First-principles data

At the PET-OMat-S (machine-learned potential) level, spinel CdCr2Se4 (Fd-3m) shows a Hill shear modulus of 23.81 GPa, a polycrystalline Young's modulus (Hill) of 63.75 GPa, a C11 of 88.45 GPa, a C12 of 54.65 GPa, a C44 of 29.96 GPa and a Voigt-Reuss-Hill Poisson ratio ν_VRH of 0.339.
According to PBEsol, CoAgInSb (Pmn21) has a theoretical band gap Eg of 0.00 eV.
At the PBE level, HfSiO4 (F-43m) (+1% biaxial strain in the (001) plane) shows a strain energy Es of 0.942 meV/atom and a mean in-plane stress σ∥ (positive = tensile) of 0.749 GPa.
At the PBE level, TbHf3FeZn11 (P4mm) shows an average volume per atom of 17.0 A^3/atom.
At the MACE-MPA-0 (machine-learned potential) level, WNb6 (Fmmm) (-1.2% uniaxial strain along [100]) shows an average volume per atom of 17.9 A^3/atom.
At the r2SCAN level, Hf2Nb2CN3 (R-3m) shows an enthalpy of formation of -1.40 eV/atom.
According to PET-OMAD-S (machine-learned potential), cubic SrTiO3 (+2% uniaxial strain along [001], other dimensions held) has a frequency of the lowest Γ-point optical mode (negative values denote imaginary frequencies) of -174.3 cm-1.
According to LDA, TaNbCN (R3m) (+1.5% biaxial strain in the (11-20) plane) has a c lattice constant of 15.52 Å, a D_calc of 11.42 g/cm³, an average nearest-neighbor distance ⟨dNN⟩ of 2.176 Å, a minimum distance from Ta to its nearest neighbors of 2.152 Å, a maximum first-shell Ta–neighbour separation r_max of 2.271 Å and an ε⊥ (normal to the (11-20) plane) of -0.940 %.
According to r2SCAN, CoNi4Al5 (P4/mmm) (-0.5% uniaxial strain along [100]) has an electronic density of states near the Fermi level (within about 0.2 eV) of 0.440 states/eV per atom.
At the LDA level, AsI3 (P63) shows a frequency of the lowest Γ-point optical mode (negative values denote imaginary frequencies) of 46.50 cm-1.
According to PET-OMat-S (machine-learned potential), Ag2GaFeTe4 (I-4) has a frequency of the lowest Γ-point optical mode (negative values denote imaginary frequencies) of 35.21 cm-1.
According to PBEsol, monoclinic HfO2 (P21/c) (-1.2% biaxial strain in the (001) plane) (remark: doubtful) has a harmonic mean of the directional hole effective masses of 2.856 m_0.
At the PBE level, Zr4InAlC2 (P-6m2) shows an electronic density of states near the Fermi level (within about 0.2 eV) of 0.308 states/eV per atom.
According to LDA, InSn5 (F222) (-2% biaxial strain in the (001) plane) has a theoretical band gap Eg of 0.00 eV.
According to PBEsol, GaCrP (P-62m) has a magnetic moment per atom of 0.15 Bohr magnetons per atom.
At the LDA level, ordered Co2Si0.75Ge0.25 (Pm) (spins alternating (010) planes) shows an electronic density of states near the Fermi level (within about 0.4 eV) of 1.077 states/eV per atom and a highest spin magnetic moment among all atomic sites of 0.002 Bohr magnetons.